Computed values

crystal  symmetry  system  functional  result
AgCuGa  P-6m2  -  r²SCAN  unit-cell parameter a 4.277 Å; unit cell dimension c 2.807 Å; density 9.005 g cm⁻³; mean nearest-neighbour (NN) spacing 2.582 Å
PdAuAgIn  I-4m2  -  r²SCAN  unit-cell parameter a 4.225 Å; unit cell dimension c 7.795 Å; density 12.56 g cm⁻³; mean nearest-neighbour (NN) spacing 2.874 Å; shortest center-to-vertex distance in the Au coordination polyhedron 2.874 Å; longest Au–neighbour distance in the first coordination sphere 2.987 Å
V$_5$Si  Cmmm  at 1.5 GPa  r²SCAN  unit-cell parameter a 4.065 Å; b lattice parameter 12.25 Å; unit cell dimension c 3.114 Å; density 6.057 g cm⁻³; mean nearest-neighbour (NN) spacing 2.530 Å; shortest center-to-vertex distance in the V coordination polyhedron 2.498 Å
Hf$_3$Se$_2$  I4/mmm  -  r2SCAN+D3(BJ)  unit-cell parameter a 3.539 Å; unit cell dimension c 16.80 Å; density 10.95 g cm⁻³; mean nearest-neighbour (NN) spacing 2.736 Å; average distance from Se to its 5 nearest neighbors 2.736 Å
silver tetrachloroaluminate (AgAlCl$_4$)  I-4  -  HSE  unit-cell parameter a 6.055 Å; unit cell dimension c 10.39 Å; density 2.412 g cm⁻³; mean nearest-neighbour (NN) spacing 2.228 Å
CsLi2Sb  Pmmn  -  r²SCAN  unit-cell parameter a 4.816 Å; b lattice parameter 7.548 Å; unit cell dimension c 7.052 Å; density 3.479 g cm⁻³; mean nearest-neighbour (NN) spacing 3.014 Å; average distance from Sb to its 6 nearest neighbors 2.812 Å
In$_5$As$_4$Sb  R3m  -  r²SCAN  unit-cell parameter a 4.384 Å; unit cell dimension c 53.73 Å; density 5.544 g cm⁻³; mean nearest-neighbour (NN) spacing 2.660 Å; shortest center-to-vertex distance in the In coordination polyhedron 2.635 Å; longest In–neighbour distance in the first coordination sphere 2.832 Å
MgCdS$_2$  R3m  at 6 GPa  r²SCAN  unit-cell parameter a 3.968 Å; unit cell dimension c 19.42 Å; density 3.778 g cm⁻³; mean nearest-neighbour (NN) spacing 2.403 Å; shortest center-to-vertex distance in the S coordination polyhedron 2.373 Å; longest S–neighbour distance in the first coordination sphere 2.479 Å